Computed values

According to MS1, a neutral Si vacancy (next to 1 Ge, 4 Si, 3 Ta and 2 Ti) in Ti2Ta2Ge3Si5 in C2 (24-atom cell) has a density of states within about 0.4 eV of the Fermi energy of 0.392 states/eV per atom.

According to r2SCAN+D3(BJ)-ATM, fluorine incorporated on the boron sublattice in AsBBa<sub>2</sub>Pd<sub>6</sub> in R-3m (substitution level 1/4) has a density of states within about 0.4 eV of the Fermi energy of 0.453 states/eV per atom.